Computed values

formula	symmetry	system	method	result
zinc-blende GaSb	F-43m	-1% biaxial strain in the (001) plane	PET-MAD-S 1.6 (machine-learned potential)	E(ε) − E(0) 1.324 meV atom⁻¹; direction-averaged in-plane stress σip (positive for tension) -0.759 GPa
cadmium telluride	-	(001)-plane biaxial strain: -2%	LAK	E(ε) − E(0) 4.124 meV atom⁻¹; direction-averaged in-plane stress σip (positive for tension) -0.856 GPa
β-Sn	I41/amd	+0.8% biaxial strain in the (001) plane	GFN1-xTB (tight binding)	E(ε) − E(0) 2.305 meV atom⁻¹; direction-averaged in-plane stress σip (positive for tension) 2.141 GPa
MgZn2O3	I-4m2	+3% uniaxial strain along [001]	PET-MAD-S 1.6 (machine-learned potential)	E(ε) − E(0) 1.893 meV atom⁻¹; tension-positive uniaxial stress 1.845 GPa
CsCl-type MgAg	-	(110)-plane biaxial strain: +2.4%	EAM (force field)	E(ε) − E(0) 8.576 meV atom⁻¹; direction-averaged in-plane stress σip (positive for tension) 2.736 GPa
rhombohedral sodium indate	R-3m	(0001)-plane biaxial strain: +3.6%	SevenNet-l3i5 (machine-learned potential)	E(ε) − E(0) 24.35 meV atom⁻¹; direction-averaged in-plane stress σip (positive for tension) 7.946 GPa
gamma-titanium aluminide	P4/mmm	(001)-plane biaxial strain: +1.5%	PET-OMAD-S (machine-learned potential)	E(ε) − E(0) 2.799 meV atom⁻¹; direction-averaged in-plane stress σip (positive for tension) 1.800 GPa
α-lithium aluminum oxide	-	(11-20)-plane biaxial strain: -0.8%	r2SCAN meta-GGA	E(ε) − E(0) 1.483 meV atom⁻¹; direction-averaged in-plane stress σip (positive for tension) -3.106 GPa